DFT results

Crystal; Space group; Case; Method; Elastic modulus E in the small-strain limit [GPa]
Co (cobalt); Fm-3m, cubic; in tension along [110], other stresses relaxed; GGA-PBEsol; 327
RhSi (rhodium silicide); P213, cubic; B20 structure, in tension along [111], other stresses relaxed; r²SCAN; 270
V2AlC (vanadium aluminum carbide); P63/mmc, hexagonal; MAX-phase structure, in tension along [2-1-10], other stresses relaxed; r²SCAN; 311